HSE06 predicts that Ti_In-v_In in bixbyite In2O3 in Ia-3, no. 206 (remark: the host may rearrange around Ti_In–v_In(+1)) has a (1+/2-) level relative to the valence band maximum of 1.76 eV and a (1+/2-) level's depth below the conduction band minimum of 0.85 eV. HSE06 predicts that a Zn_Se center in ordered Mg0.25Zn0.75Se in P-43m, no. 215 has a (2+/1+) level relative to the valence band maximum of 1.65 eV, a (2+/1+) level's depth below the conduction band minimum of 0.99 eV, a (1+/0) level relative to the valence band maximum of 1.75 eV, a (1+/0) level's depth below the conduction band minimum of 0.89 eV, a (0/1-) level relative to the valence band maximum of 2.48 eV and a (0/1-) level's depth below the conduction band minimum of 0.16 eV. HSE06 predicts that a Sb_Te center in rhombohedral Sb2Te3 (site 6c at 0 0 0.21) has a (0/1-) level relative to the valence band maximum of 0.00 eV and a (0/1-) level's depth below the conduction band minimum of 0.45 eV. DD-RSH-CAM predicts that a N_S center in As4 Cu6 S12 Zn3 in R3, no. 146 (site 9b at 0.11 0.36 0.74) has a (0/1-) level relative to the valence band maximum of 0.69 eV and a (0/1-) level's depth below the conduction band minimum of 1.26 eV. DD-RSH-CAM predicts that a Si_P center in P5 Y1 in P21/m, no. 11 (site 4f at 0.38 0.59 0.05) has a (0/1-) level relative to the valence band maximum of 0.19 eV and a (0/1-) level's depth below the conduction band minimum of 0.45 eV. r²SCAN with HSE06 band edges gives C on O's site in CdSO4·H2O in P21/c (site 4e at 0.11 0.74 0.61) a (1-/2-) level relative to the valence band maximum of 4.49 eV and a (1-/2-) level's depth below the conduction band minimum of 1.13 eV. HSE06 predicts that a v_S center in Al1 Cu1 S1 Te1 in Cc, no. 9 has a (2+/0) level relative to the valence band maximum of 0.21 eV, a (2+/0) level's depth below the conduction band minimum of 2.27 eV, a (0/1-) level relative to the valence band maximum of 1.32 eV, a (0/1-) level's depth below the conduction band minimum of 1.17 eV, a (1-/2-) level relative to the valence band maximum of 1.88 eV and a (1-/2-) level's depth below the conduction band minimum of 0.60 eV. HSE06 gives a F_Se center in In1 Se3 in P1, no. 1 (site 1a at 0.56 0.9 0.86) a (1+/1-) level relative to the valence band maximum of 0.69 eV and a (1+/1-) level's depth below the conduction band minimum of 0.71 eV. HSE06 gives Ni on Hf's site in Hf2(CN2)N2 in P-3m1 a (0/1-) level relative to the valence band maximum of 0.73 eV, a (0/1-) level's depth below the conduction band minimum of 2.81 eV, a (1-/2-) level relative to the valence band maximum of 1.14 eV, a (1-/2-) level's depth below the conduction band minimum of 2.40 eV, a (2-/3-) level relative to the valence band maximum of 3.22 eV and a (2-/3-) level's depth below the conduction band minimum of 0.33 eV. r²SCAN with HSE06 band edges predicts that a v_Os center in Os2 Si3 in Pbcn, no. 60 (site 4c at 0 0.04 0.25) (remark: further charges may be stable) has a (2+/0) level relative to the valence band maximum of 0.94 eV, a (2+/0) level's depth below the conduction band minimum of 0.48 eV, a (0/2-) level relative to the valence band maximum of 1.03 eV and a (0/2-) level's depth below the conduction band minimum of 0.39 eV. HSE06 gives v_O-H_i in alpha-quartz SiO2 a (1+/1-) level relative to the valence band maximum of 5.19 eV and a (1+/1-) level's depth below the conduction band minimum of 2.60 eV. HSE06 predicts that a Be_B center in B1 O2 Se1 Y1 in Cmc21, no. 36 has a (0/1-) level relative to the valence band maximum of 0.12 eV and a (0/1-) level's depth below the conduction band minimum of 3.16 eV. DD-RSH-CAM gives a v_Cs center in Ag1 Cs1 Hf1 Te3 in P21/m, no. 11 a (0/1-) level relative to the valence band maximum of 0.03 eV and a (0/1-) level's depth below the conduction band minimum of 0.93 eV. r2SCAN predicts that N_Se-v_W in 2H-WSe2 (remark: N_Se–v_W(0) is lower with its parts further apart; at or just beyond a band edge in HSE06) has a (1+/0) level relative to the valence band maximum of -0.21 eV. HSE06 predicts that a H_i center in Hg2 Mg1 Se3 in Imm2, no. 44 has a (1+/0) level relative to the valence band maximum of 0.97 eV and a (1+/0) level's depth below the conduction band minimum of 0.00 eV. HSE06 predicts that a Si_Mg center in Ba2 Mg1 O7 Si2 in P-421m, no. 113 (remark: further charges may be stable) has a (2+/0) level relative to the valence band maximum of 4.75 eV and a (2+/0) level's depth below the conduction band minimum of 1.52 eV. r²SCAN with HSE06 band edges gives a Ni_Mg center in Cd1 Mg2 S3 in Fdd2, no. 43 (site 8a at 0 0 0) (remark: further charges may be stable) a (1+/0) level relative to the valence band maximum of 0.87 eV, a (1+/0) level's depth below the conduction band minimum of 2.70 eV, a (0/1-) level relative to the valence band maximum of 3.00 eV and a (0/1-) level's depth below the conduction band minimum of 0.58 eV. HSE06 gives S on O's site in Pb(OH)Cl in C2/m a (2+/0) level relative to the valence band maximum of 0.77 eV, a (2+/0) level's depth below the conduction band minimum of 3.01 eV, a (0/2-) level relative to the valence band maximum of 3.49 eV and a (0/2-) level's depth below the conduction band minimum of 0.30 eV. r²SCAN with HSE06 band edges predicts that an Al_Si center in bridgmanite (MgSiO3) in Pnma, no. 62 (remark: further charges may be stable) has a (0/1-) level relative to the valence band maximum of 1.31 eV and a (0/1-) level's depth below the conduction band minimum of 6.62 eV. HSE06 predicts that a Cl_S center in HP3-SiS2 has a (1+/0) level relative to the valence band maximum of 2.66 eV, a (1+/0) level's depth below the conduction band minimum of 1.54 eV, a (0/1-) level relative to the valence band maximum of 3.02 eV and a (0/1-) level's depth below the conduction band minimum of 1.18 eV. DD-RSH-CAM predicts that a H_i center in Ga1 N3 Sr3 in P63/m, no. 176 has a (1+/0) level relative to the valence band maximum of 1.72 eV and a (1+/0) level's depth below the conduction band minimum of 0.02 eV. HSE06 predicts that As_C-Sn_C in cubic diamond (C) (remark: As_C–Sn_C(+1) may not be converged; As_C–Sn_C(0) may not be converged) has a (1+/0) level relative to the valence band maximum of 4.53 eV and a (1+/0) level's depth below the conduction band minimum of 0.77 eV. HSE06 predicts that a v_O center in orthorhombic perovskite BaTiO3 (site 4e at 0.5 0.24 0.27) (remark: further charges may be stable; By its imaginary polar vibration the perfect crystal would distort at 0 K, and these numbers are for the undistorted form) has a (2+/1+) level relative to the valence band maximum of 3.34 eV and a (2+/1+) level's depth below the conduction band minimum of 0.57 eV. r²SCAN with HSE06 band edges predicts that a v_Ag center in Ag2 Ba1 O2 in I41/amd, no. 141 has a (0/1-) level relative to the valence band maximum of 0.47 eV and a (0/1-) level's depth below the conduction band minimum of 2.59 eV.